Computed values

With PET-OMat-S (machine-learned potential), we obtain for HfTi2VO8 (P2, No. 3) (uniaxially strained by +2% along [010]) a strain energy per atom of 2.185 meV atom⁻¹ and a tension-positive uniaxial stress of 2.896 GPa. With MACE-MPA-0 (machine-learned potential), we obtain for Cd6S5Se (Cm, No. 8) (+3% equibiaxial strain in (001)) a strain energy per atom of 8.234 meV atom⁻¹ and an average in-plane stress (σ_xx + σ_yy)/2 (tensile > 0) of 1.629 GPa. Calculations on HfVO4 (Pc, No. 7) (-3% equibiaxial strain in (001)) with r2SCAN meta-GGA (remark: doubtful) yield a strain energy per atom of 24.79 meV atom⁻¹. Calculations on Sr2ScNbO6 (Amm2) (-3% biaxial strain in the (010) plane) with MACE-MPA-0 (machine-learned potential) yield a strain energy per atom of 20.73 meV atom⁻¹ and an average in-plane stress (σ_xx + σ_yy)/2 (tensile > 0) of -8.247 GPa. Calculations on MgCd2MnS4 (Pm, No. 6) (+3.6% [100]/[001] shear strain) with MACE-MPA-0 (machine-learned potential) yield a strain energy per atom of 1.320 meV atom⁻¹ and a tangential stress of 0.483 GPa. With PET-OMAD-S (machine-learned potential), we obtain for GeSi5N8 (Pm) (+1% uniaxial strain along [010]) a strain energy per atom of 1.417 meV atom⁻¹ and a tension-positive uniaxial stress of 4.211 GPa. With MACE-MPA-0 (machine-learned potential), we obtain for GeSi2 (P-3m1, No. 164) (ε_biax = +3.6% in the (0001) plane, all other strains zero) a strain energy per atom of 31.19 meV atom⁻¹ and an average in-plane stress (σ_xx + σ_yy)/2 (tensile > 0) of 5.950 GPa. With DFT (PBE), we obtain for Cd3SSeTe (Imm2) (-1% biaxial strain in the (001) plane) a strain energy per atom of 0.956 meV atom⁻¹ and an average in-plane stress (σ_xx + σ_yy)/2 (tensile > 0) of -0.434 GPa.